Compound & Symmetry & Theory & Remark & Excess enthalpy over a mechanical mixture of P2/m Y$_{3}$Sc$_{2}$InN$_{6}$ and P2/m Y$_{3}$Sc$_{2}$GaN$_{6}$ [meV per atom] \\
\hline
Y6Sc4InGaN12 & C2/m & optB88-vdW & doubtful: it includes the strain energy of another functional's geometry & 1.066 \\